Simulation summary

rhombohedral Cs3NaU3S8 [R-3m] / DFT-HSE06 / computed bandgap energy 2.37 eV
orthorhombic Co3Rh [Pmm2] / DFT-r2SCAN / abs. cross section per particle volume (small sphere in water, 400–700 nm) 10 μm²/μm³ / abs. cross section per particle volume (small sphere in water, 700–1350 nm) 3.3 μm²/μm³
tetragonal La2MgGaN [P4/mmm] / DFT-r2SCAN / spectral width of the hyperbolic regime 0.00 eV / average interband ε₂ between 800 and 2500 nm 25
orthorhombic Hf3FeZn2 [Cmmm] / DFT-r2SCAN / N(E_F) with SOC 0.54 per eV per atom / E_coh (SOC) 4.48 eV atom⁻¹
orthorhombic K2CdCl3F [Immm] / r2SCAN+rVV10 / ΔE_f -2.15 eV atom⁻¹
monoclinic Ba2SrBiO6 [P21/c] / DFT-HSE06 / computed bandgap energy 0.23 eV
orthorhombic UO2(OH)2 [Pbca] / r2SCAN + SOC / r2SCAN band gap with spin-orbit coupling 2.43 eV
monoclinic C6H9Cl3O [P21/c] / r2SCAN+rVV10 / ΔE_f -0.27 eV atom⁻¹
monoclinic Ca2C2H [C2/c] / DFT-r2SCAN / mean atoms-in-molecules (AIM) charge on Ca 1.45 e / mean atoms-in-molecules (AIM) charge on C -1.00 e / mean atoms-in-molecules (AIM) charge on H -0.88 e
hexagonal TiPtAl [P-62m] / DFT-r2SCAN / N(E_F) with SOC 0.37 per eV per atom / E_coh (SOC) 5.43 eV atom⁻¹
orthorhombic Ca8AlSn2 [Immm] / DFT-r2SCAN / CIELAB lightness 77 / color coordinate a* 1 / b* -1 / metric chroma C*_ab 1
triclinic C22H36N4O8 [P-1] / r2SCAN + SOC / r2SCAN band gap with spin-orbit coupling 4.09 eV
La2Ir2Ge [C2/c] / DFT-r2SCAN / stiffness matrix element C46 3.1 GPa
cubic Rh2ZnIn [Fm-3m] / DFT-r2SCAN / unscreened plasma frequency 5.67 eV / rms Fermi velocity ⟨v_F²⟩^(1/2) 7.63 ×10⁵ m/s / product of resistivity and mean free path 12.7 ×10⁻¹⁶ Ω m²
rhombohedral BaYTe2 [R-3m] / r2SCAN+rVV10 / unscreened free-electron (Drude) plasma energy 3.83 eV / lowest principal unscreened plasma frequency 3.54 eV / energy of the lowest-lying plasmon 1.57 eV / width of the transparency window above the plasmon 0.00 eV / solar-weighted absorptance of an optically thick sample 63 % / luminous transmittance of a 10 nm thick film 88 %
orthorhombic CaAuZn2Al [Imm2] / DFT-r2SCAN / elastic shear modulus 22.1 GPa / tensile modulus 60.1 GPa / Poisson's ratio 0.36 / density 6.76 g/cc / bulk modulus of elasticity 71.5 GPa / elastic anisotropy index Aᵁ 1.3